First-principles data

When Cs₂Mg(TeO₃)₂ (P3̄m1, trigonal) is calculated with r2SCAN+rVV10, the formation energy is -1.7 eV per atom. We ran r2SCAN+rVV10 on Zn₂Mn₃CrO₈ (C2/m, monoclinic) and found that its formation energy is -2.1 eV per atom. When CaOsSb (Pnma, orthorhombic) is calculated with DFT (r2SCAN), the formation energy is -0.3 eV per atom. When BiAlF₆ (R3̄, rhombohedral) is calculated with DFT (r2SCAN), the formation energy is -3.2 eV per atom. We ran DFT (PBE) on Y₂CH₂ (P3̄m1, trigonal) and found that its formation energy is -0.6 eV per atom. We ran DFT (PBE) on Mn₂RuPt (I4/mmm, tetragonal) and found that its formation energy is -0.2 eV per atom. We ran r2SCAN+rVV10 on potassium yttrium tetrafluoride (I4₁/amd, tetragonal) and found that its formation energy is -4.0 eV per atom. We ran DFT (r2SCAN) on Ti₂Cu₃Al (P6₃/mmc, hexagonal) and found that its formation energy is -0.3 eV per atom. When MnFeAs (Pnma, orthorhombic) is calculated with DFT (r2SCAN), the formation energy is -0.2 eV per atom. When AgAuSe₃ (C2/c, monoclinic) is calculated with r2SCAN+rVV10, the formation energy is 0.1 eV per atom. We ran hybrid DFT (HSE06) on TlHgF₃ (R3c, rhombohedral) and found that its formation energy is -1.6 eV per atom. When ErGa₂ (P6/mmm, hexagonal) is calculated with DFT (PBE), the formation energy is -0.6 eV per atom. When Rb₂Pd₃Se₄ (Fmmm, orthorhombic) is calculated with r2SCAN+rVV10, the formation energy is -0.8 eV per atom. We ran r2SCAN+rVV10 on AlSiTe₃ (P3̄1m, trigonal) and found that its formation energy is -0.3 eV per atom. We ran DFT (r2SCAN) on Ca₂MnSbO₆ (P2₁/c, monoclinic) and found that its formation energy is -2.5 eV per atom. We ran DFT (PBE) on HoNb2Ru4Ge2 (P4/mmm) and found that its formation energy is -0.4 eV per atom. We ran DFT (r2SCAN) on LiRhTl₂ (Cmcm, orthorhombic) and found that its formation energy is -0.1 eV per atom. We ran DFT (r2SCAN) on NiAs-type IrSb and found that its formation energy is -0.2 eV per atom. We ran HSEsol on NaBeSb (P63/mmc) and found that its formation energy is -0.3 eV per atom. When Bi2Cu7S7 (R3m) is calculated with DFT (r2SCAN), the formation energy is -0.3 eV per atom. We ran DFT (r2SCAN) on Cu₂ZrCl₆ (R3̄, rhombohedral) and found that its formation energy is -1.4 eV per atom. We ran r2SCAN+rVV10 on Mn₂F₇ (P2₁/m, monoclinic) and found that its formation energy is -2.7 eV per atom. When ScZr₂Cl₃ (C2/m, monoclinic) is calculated with r2SCAN+D4, the formation energy is -1.6 eV per atom. When As4S7 (Cm) is calculated with r2SCAN+D4, the formation energy is 0.0 eV per atom.